Calculated properties

Calculations on Cs2PtGe3 (P63/mcm) (no spin) with r²SCAN+rVV10 yield a mean atomic volume of 32.3 Å³ per atom.
With r²SCAN, we obtain for Hf2Ti6C3N4 (P4332) a mean atomic volume of 11.1 Å³ per atom.
Calculations on MgTiPd2 (Fm-3m) with r²SCAN yield a mean atomic volume of 15.6 Å³ per atom.
With HSE06, we obtain for SrAs2O6 (P-31m) a mean atomic volume of 12.4 Å³ per atom.
With r²SCAN, we obtain for Ni3Pt5 (Cmmm) a mean atomic volume of 13.8 Å³ per atom.
Calculations on ZrMo3O8 (P-3m1) with r²SCAN yield a mean atomic volume of 11.6 Å³ per atom.
With r²SCAN, we obtain for Pt19Ag6Au5B4 (P31m) a mean atomic volume of 15.1 Å³ per atom.
With r²SCAN, we obtain for W3ReC4 (P-6m2) a mean atomic volume of 10.3 Å³ per atom.
Calculations on Ba5Ag6C32 (P2/m) with r²SCAN+rVV10 yield a mean atomic volume of 15.3 Å³ per atom.
Calculations on Ba6Sc2HfNbO12Br2 (P4mm) with r²SCAN+rVV10 yield a mean atomic volume of 17.1 Å³ per atom.
With r²SCAN, we obtain for CsLi2I3 (Cmcm) a mean atomic volume of 37.0 Å³ per atom.
Calculations on CuZn2Al3O8 (R-3m) with r²SCAN yield a mean atomic volume of 9.6 Å³ per atom.
Calculations on Ca2N3 (C2/m) (no spin) with r²SCAN yield a mean atomic volume of 15.0 Å³ per atom.
With r²SCAN, we obtain for Ni5Pt3O12 (R3c) a mean atomic volume of 10.0 Å³ per atom.
Calculations on Mg2VO3 (Immm) with r²SCAN yield a mean atomic volume of 9.5 Å³ per atom.
Calculations on RbNa2Ba2H5Br2 (I4/mmm) with r²SCAN yield a mean atomic volume of 22.1 Å³ per atom.